Computed values

r2SCAN+rVV10//rev-vdW-DF2 predicts that the reaction Ir(cod)(Cp)* → Ir(Cp)* + cod* on Ir(211) precovered with 7.7 CO per nm² (1.82 nm² cell, cod: 1,5-cyclooctadiene) (remark: the same calculation in rev-vdW-DF2 missed its lab check on clean surfaces' barriers; the barrier may be too high, as the path starts above the reactants' lowest state; the clean surface was searched harder than the layer; no saddle was found on the path; it binds differently on the clean surface; the clean surface's value is doubtful) has a peak energy shift ΔE_peak vs. the clean surface (proposed path, gas-referenced energies) of 3.48 eV.